DFT results

At the r2SCAN meta-GGA level, cleavage fracture on (100) planes in CuPd (Pm-3m) (remark: this method missed its lab check; leaves out plastic flow and lattice trapping) shows a lowest mode-I Griffith critical stress intensity KG among all crack-front directions of 0.71 MPa m^0.5 and a highest mode-I Griffith critical stress intensity KG among all crack-front directions of 0.79 MPa m^0.5.

At the r2SCAN meta-GGA level, cleavage fracture on (100) planes in BeSe (beryllium selenide) (F-43m) (remark: this method missed its lab check; may depend on the slab's thickness; leaves out plastic flow and lattice trapping) shows a lowest mode-I Griffith critical stress intensity KG among all crack-front directions of 0.50 MPa m^0.5 and a highest mode-I Griffith critical stress intensity KG among all crack-front directions of 0.51 MPa m^0.5.

According to r²SCAN+rVV10, cleavage fracture on (010) planes in P (phosphorus) (Cmce) (A17-type structure, a shortest and b longest axis) (remark: this method missed its lab check; leaves out plastic flow and lattice trapping) has a lowest mode-I Griffith critical stress intensity KG among all crack-front directions of 0.096 MPa m^0.5 and a highest mode-I Griffith critical stress intensity KG among all crack-front directions of 0.146 MPa m^0.5.

According to r2SCAN meta-GGA, cleavage fracture on (10-10) planes in Sc (scandium) (P63/mmc) (remark: this method missed its lab check; a lower, probably false magnetic state was set aside; leaves out plastic flow and lattice trapping) has a lowest mode-I Griffith critical stress intensity KG among all crack-front directions of 0.447 MPa m^0.5 and a highest mode-I Griffith critical stress intensity KG among all crack-front directions of 0.452 MPa m^0.5.

According to r2SCAN meta-GGA, cleavage fracture on (110) planes in CoSi (cobalt monosilicide) (P213) (B20 type) (remark: this method missed its lab check; r2SCAN probably overstates the clean faces' magnetism; leaves out plastic flow and lattice trapping) has a lowest mode-I Griffith critical stress intensity KG among all crack-front directions of 1.23 MPa m^0.5 and a highest mode-I Griffith critical stress intensity KG among all crack-front directions of 1.24 MPa m^0.5.

At the r2SCAN meta-GGA level, cleavage fracture on (211) planes in Rh (rhodium metal) (Fm-3m) (remark: this method missed its lab check; r2SCAN probably overstates the clean faces' magnetism; leaves out plastic flow and lattice trapping) shows a lowest mode-I Griffith critical stress intensity KG among all crack-front directions of 1.52 MPa m^0.5 and a highest mode-I Griffith critical stress intensity KG among all crack-front directions of 1.55 MPa m^0.5.